Calculated properties

r²SCAN run on chalcopyrite CdGeAs2 [I-42d, No. 122] finished: ρ = 5.50 g/cm³, energy relative to competing phases = -21 meV/atom, cohesive energy = 2.82 eV/atom; vs lab value: density = 5.614 g/cm³ (tetragonal, single crystal)
r²SCAN+rVV10 run on Hg3In2Te5Br2 [Imm2, No. 44] finished: ρ = 6.32 g/cm³, energy relative to competing phases = 32 meV/atom, cohesive energy = 2.32 eV/atom